{"compound": "a-InGaZnO4 (cooling rate 3 K/ps)", "system": "O atom (bonded to 3 In and 1 Zn; 3.11 Å from the defect) at interstitial H (charge -1; as a hydroxyl; nearest metals Zn at 2.2 Å, In at 2.6 Å, Ga at 2.6 Å, In at 2.7 Å and In at 2.8 Å)", "method": "LAK on r2SCAN geometries", "remark": "such values missed their lab check; a learned potential made the glass; metals trap two of the electrons, and in HSE06 such forms are almost never as stable as charge +1; includes a lasting rearrangement of the glass", "¹⁷O quadrupolar coupling constant C_Q [MHz]": -2.24}